DFT results

La4SeS3 (Pm-3m, No. 221) by LDA (remark: doubtful: it includes the strain energy of another functional's geometry) → ΔE_mix vs. Fm-3m LaS and Fm-3m LaSe 15.96 meV/atom
La2SeS (P4/mmm, No. 123) by rev-vdW-DF2 (remark: doubtful: it includes the strain energy of another functional's geometry) → ΔE_mix vs. Fm-3m LaS and Fm-3m LaSe 20.45 meV/atom